Crystal; System; Functional; Remark; Arrhenius activation energy of desorption of the gaseous product (250 °C) [eV]; Log10 of the rate constant of desorption of the gaseous product in s⁻¹ (250 °C)
amorphous SiO2 with a methylated surface, used as a model of SiOCH, having 2.8 Si-CH3 and 1.4 OH per square nanometer; reaction O-H* + HfCpCl3 → O-Hf(C5H5)Cl2* + HCl (HfCpCl3 = trichloro(cyclopentadienyl)hafnium), 1.45 nm² surface unit cell, gas-phase pressure of 10 Pa; transition-state theory on optB88-vdW//r²SCAN+rVV10; "not checked against measurements; one patch of a glass that a learned potential made; the slab may have a lower form"; 0.31; 11.9
amorphous Al2O3 with 7.2 OH per nm²; reaction O-H* + PCl3 → O-PCl2* + HCl, 1.11 nm² cell, gas at 10 Pa; transition-state theory on HSE06-D3(BJ)//r²SCAN+rVV10; "not checked against measurements; one patch of a glass that a learned potential made; other bonds change too; the slab has a lower form"; 0.43; 10.8
a-Si3N4 with an areal density of 4.3 per nm² for NH2 and 4.3 per nm² for NH; reaction NH2* + CF3COOH → O2CCF3* + NH3, 1.16 nm² surface unit cell, gas-phase pressure of 10 Pa; transition-state theory on rev-vdW-DF2//r²SCAN+rVV10; "not checked against measurements; its edge-sharing tetrahedra may be unusually reactive; one patch of a glass that a learned potential made; the slab has a lower form"; 0.36; 11.6
amorphous HfO2 with 6.7 OH per nm²; "reaction [C6H6N]* + Hf(MeCp)2Me2 → Me* + [C6H6N]Hf(MeCp)2Me (Hf(MeCp)2Me2 = dimethylbis(methylcyclopentadienyl)hafnium) at a full inhibitor layer of aniline (bound by aniline + OH* → C6H6N* + H2O; 4.2 per nm²), less one molecule per cell,, 1.19 nm² cell, gas at 10 Pa"; transition-state theory on optB88-vdW//r²SCAN+rVV10; "not checked against measurements; one patch of a glass that a learned potential made; with estimated vibrations"; 1.44; 6.0
a-TiO2 (4.1 OH/nm²); reaction O-H* + MoOF4 → O-MoOF3* + HF, 1.46 nm² surface unit cell, gas-phase pressure of 10 Pa; transition-state theory on rev-vdW-DF2//r²SCAN+rVV10; "not checked against measurements; one patch of a glass that a learned potential made"; 0.36; 12.5